Calculated properties

zinc-blende GaAs (space group F-43m), Si-O pair (Si_As–O_As), q = 0, point group Cs | RPBE at r2SCAN's lattice | mean O–Ga distance over 3 neighbors of the defect O atom in a 64-site cell with one k-point: 2.045 Å | mean Si–Ga distance over 4 neighbors of the defect Si atom in a 64-site cell with one k-point: 2.367 Å